First-principles data

Formula; Symmetry; Method; Remark; net magnetic moment μ [Bohr magnetons per atom]
tetragonal Cs1 Nb2 Nd1 O7; P4/mmm, no. 123; r²SCAN; 4f moments left out; 0.00
tetragonal Cu2 O2 Yb1; I41/amd, no. 141; r²SCAN; -; 0.00